First-principles data

RPBE//rev-vdW-DF2 gives the reaction Ti(N(CH3)2)3Cp(g) + SiH4(g) → TiSi(s) + 3 CH3NCH2(g) + 5/2 C2H4(g) + H2(g) (remark: this method missed its lab check, putting depositions too far uphill) a ΔE_elec of reaction of 2.71 eV, a reaction free energy at 200 °C with each gas at 1 bar of -0.91 eV, a reaction free energy at 300 °C with each gas at 1 bar of -1.61 eV and a reaction free energy at 400 °C with each gas at 1 bar of -2.30 eV.

r2SCAN+rVV10//rev-vdW-DF2 gives SiH2Cl2 adsorbed on Ru/Si-terminated CsCl-type RuSi(110) precovered with 16.5 Ru per nm² (supercell area of 0.97 nm²) (remark: the same calculation in rev-vdW-DF2 missed its lab check on clean surfaces; the program warned about an electronic state; an adsorbed state may be short-lived; it may split as it lands; it binds differently on the clean surface) a change in adsorption energy relative to the clean surface (positive = weaker binding) of 0.72 eV.

DD-r2SCAN predicts that the B_Si–Si_N pair in β-Si3N4 (on N bonded to 3 Si at 1.73 Å on average, magnetization 1 μB per cell at charge -1 and 0 μB per cell at charge -2, not the lowest-energy form at charge -2) (remark: one charge is never the lowest (negative U); the same atoms are lower as another defect; such barriers missed their lab check, and real ones can be far lower) has a classical e⁻ capture barrier (CCD curve crossing, q_initial = -1) of 0.10 eV and a nonradiative electron capture barrier in the Marcus approximation, charge state -1 before capture of 0.10 eV.

harmonic transition-state theory on rev-vdW-DF2 predicts that the reaction MoH2Cp2* → MoH2(Cp)* + (Cp)* on Mo(111) (remark: this method missed its lab check on barriers; the barrier may be far too high, as the path may not begin at the reactant's lowest pose; it probably has a faster way to split; no saddle, as the path falls straight to the products) has a log10 kb (s⁻¹ per site, unit coverages) at 300 °C of -2.7 and a log₁₀ of the surface reaction probability per collision from the gas phase at 300 °C of 0.0.

rev-vdW-DF2 predicts that Al(N(CH3)2)2(MeCp) adsorbed on Al-terminated D023-ZrAl3(110) has a shortest Al-Al bond length at the adsorbate/surface interface of 2.78 Å, a shortest Al–Zr bond length between adsorbate and surface of 2.99 Å, a shortest N–Al bond length between adsorbate and surface of 2.02 Å, a d_max(C-C) within the adsorbate of 1.50 Å, a d(Al–C) in the adsorbate of 2.13 Å and a longest Al–N bond in the adsorbed species of 2.01 Å.

binary-encounter-Bethe (BEB) theory on G0W0 levels//ωB97X-D3(BJ) predicts that gaseous CrCp(CO)(NO) (name: carbonyl(cyclopentadienyl)(nitrosyl)chromium) (remark: not checked against measurements; spin-contaminated) has a total electron impact ionisation cross-section at 8 eV of 0.0620 Å², a total electron impact ionisation cross-section at 10 eV of 0.738 Å², a total electron impact ionisation cross-section at 12 eV of 1.82 Å², a total electron impact ionisation cross-section at 15 eV of 3.64 Å², a total electron impact ionisation cross-section at 20 eV of 7.81 Å² and a total electron impact ionisation cross-section at 30 eV of 14.5 Å².

HSE06-D3(BJ)//r2SCAN+rVV10 predicts that the reaction O-SiH(NMe2)2* + OH → O-SiH(NMe2)(OH)* + NMe2 (ligand's substitution by a radical; following O-H* + SiH(NMe2)3 → O-SiH(NMe2)2* + HNMe2; the grafted Si is bonded to one O of the surface) on low-cristobalite SiO2(101) carrying 4.9 single (Q³) SiOH groups per 100 Å² (cell area 1.63 nm²) (remark: not checked against measurements; a higher saddle may lie on the way) has a barrier height measured from the separated reactants of -1.62 eV, a ΔE‡_rev (adsorbed products → TS) of 0.55 eV and an effective barrier with desorption included (largest climb from any state to a later one along the reaction path) of 0.74 eV.

r2SCAN+rVV10 predicts that one F atom on free-standing graphene with a divacancy whose 4 rim atoms each carry one H (remark: barely checked against measurements) has an energy required to remove the atom from its most stable site to the free-atom state of 2.54 eV, an adsorption energy vs ½ F2 at the lowest-energy site of -1.70 eV and a deepest-site energy referenced to an adatom on the defect-free sheet of -1.03 eV.

DD-PBE0 on HSE06 geometries gives Pd_Zr in monoclinic ZrO2 (charge -3, spin 1/2, about C1 symmetry, nucleus: Zr with 7 O at 1.96 to 2.31 Å, 3.69 Å from the atom with the most spin) (remark: hardly checked against measurements for such a metal; the isotropic part lacks core polarization) a ⁹¹Zr anisotropic hyperfine coupling constant b (A∥ = a + 2b) of 0.53 MHz.

PBEsol on rescaled r2SCAN geometries predicts that cleavage through a sheet of B on Si sites in the (001) plane of MoSi2 (space group No. 139) (C11b structure, 2.44 B per nm² or 1 per 4 primitive cells of the plane, charge-neutral cell, cleaved between atomic planes 1.33 Å apart, Si-terminated on both sides) (remark: not checked against measurements; may be of another magnetic state) has a segregation energy per B atom from the bulk to the relaxed fracture surface (negative for an embrittler) of -1.02 eV, a relaxed (W_sep − W_sep,pure)/W_sep,pure of -7.6 % and a relaxed cleavage energy (sum over both faces) of 4.87 J m-2.

r2SCAN+rVV10 predicts that the reaction Ga-O + NH3 → Ga-NH2 + H-O of one molecule with one Ga-O bond in amorphous InGaZnO4 network (at one 1.91 Å bond between the attacked Ga (bonded to 5 O) and the leaving O (bonded to 2 Ga and 1 In, at 104° and 105° to the bond), selected for its low transition state) (remark: barely checked against measurements; a learned potential made the glass; other bonds change too; probably about 0.2 eV too low, to judge by coupled cluster on molecules; the search is unsure in glasses with a metal; includes the molecule's move from another atom, where it may react more easily) has an energy barrier relative to the most stable pre-reaction complex at the bond of 1.04 eV.

DFT-r2SCAN predicts that interstitial O near the Al2O3/As-terminated In0.5Ga0.5As(001) interface (0.0 Å into the amorphous Al2O3 from interface 1, the upper As-terminated (001) face of In0.5Ga0.5As against Al2O3, bonded to 2 Al + 1 Ga at charge 0, bonded to 2 Al at charge -2) (remark: one site in one model; shallow levels aren't counted; the defect moves or rebonds away from this site) has an equilibrium defect charge state across the full band gap of In0.5Ga0.5As of 0.00 e.

DFT-r2SCAN predicts that an O atom (bonded to 1 In, 2 Ga and 1 Zn; 2.44 Å from the defect) at interstitial H (charge -1; as a hydroxyl; nearest metals Ga at 2.4 Å, In at 2.8 Å, Zn at 2.9 Å, Zn at 3.0 Å and Ga at 3.6 Å) in amorphous mixed oxide of indium, gallium and zinc in the atomic proportions 3:2:1 (remark: such values missed their lab check; a learned potential made the glass; it may ionize in a larger cell; metals trap two of the electrons, and in HSE06 such forms are almost never as stable as charge +1; includes a lasting rearrangement of the glass) has a ¹⁷O quadrupole coupling constant (C_Q) of 2.33 MHz and an electric-field-gradient (EFG) asymmetry η of 0.79.

r2SCAN on HSE06 geometries gives the Mg_Hf–W_Hf pair in ordered Hf0.5Zr0.5O2 (space group No. 7) (polar orthorhombic phase, Hf and Zr in alternate (001) planes, charge -2, spin 1, about C1 symmetry, nucleus: Zr with 7 O at 2.03 to 2.26 Å, 3.4 Å from the atom with the most spin) (remark: hardly checked against measurements for such a metal; the isotropic part is numerically unsure by about 3 MHz; the isotropic part lacks core polarization; in a test radical the isotropic part was over 25% off the all-electron value) a ⁹¹Zr isotropic hyperfine coupling constant of -6.98 MHz.

DFT-PBEsol gives the step along [1-12] on the (110) surface of Rh (space group No. 225) (stepped (7 5 -1) face without reconstruction, monolayer steps, 6.5 Å terrace width, 10-coordinate Rh atom counting bonds up to 3.20 Å) an atomic shift from the bulk-truncated position perpendicular to the vicinal plane (positive toward the vacuum) of 0.00 Å, a mean bond strain with respect to the bulk crystal of -0.6 % and a mean energy of the filled d states (EF set to zero) of -2.77 eV.

DFT-HSE06 gives the Ti_Hf–H_i pair in HfSiO4 (space group No. 141) (charge 0, spin 1/2, about C1 symmetry, nucleus: Si with 4 O at 1.60 to 1.69 Å, 3.86 Å from the atom with the most spin) (remark: the isotropic part lacks core polarization) a Fermi-contact hyperfine coupling a for silicon-29 of -1.47 MHz and a ²⁹Si anisotropic HFCC A_aniso (A∥ = A_iso + 2A_aniso) of -0.34 MHz.